At the r2SCAN+SOC level, neutral interstitial B in tetragonal BTe2Ti4 [I4/m] (28 atoms/cell) shows a density of states N(E) averaged over approximately EF ± 0.4 eV of 0.654 states/eV per atom.
According to SOGGA, W-site Pb (site 2 of 2) in trigonal N7Nb2Ti3W2 [P3m1] (with 25% lead) has a density of states N(E) averaged over approximately EF ± 0.4 eV of 0.394 states/eV per atom.